Computed values

When grain boundary diffusion of N along the Σ5 (210)[001] symmetric tilt grain boundary in fcc Au is calculated with RPBE (remark: the same calculation in r2SCAN missed its lab check), the energy of substitutional N relative to the lowest-energy N configuration there is 0.07 eV and the energy of N in the interstitial position above its ground-state configuration there is 0.00 eV. We ran RPBE on N diffusing along the (10-13)[1-210] STGB of hcp Ru (remark: the same calculation in r2SCAN missed its lab check) and found that its energy of substitutional N relative to the lowest-energy N configuration there is 1.40 eV and its energy of N in the interstitial position above its ground-state configuration there is 0.00 eV. We ran GGA-PBEsol on N diffusion along the Σ3 (111)[1-10] symmetric tilt grain boundary in bcc W (remark: the same calculation in r2SCAN missed its lab check) and found that its energy of substitutional N relative to the lowest-energy N configuration there is 1.79 eV and its energy of N in the interstitial position above its ground-state configuration there is 0.00 eV.